Calculated properties

When KNa2P3O6N3H3·2H2O (P-1, triclinic) is calculated with DFT (r2SCAN), the mean Bader basin volume V_Bader of K is 20.8 Å^3, the mean Bader basin volume V_Bader of Na is 8.3 Å^3, the mean Bader basin volume V_Bader of P is 3.2 Å^3, the mean Bader basin volume V_Bader of O is 17.9 Å^3, the mean Bader basin volume V_Bader of N is 15.6 Å^3 and the mean Bader basin volume V_Bader of H is 2.2 Å^3.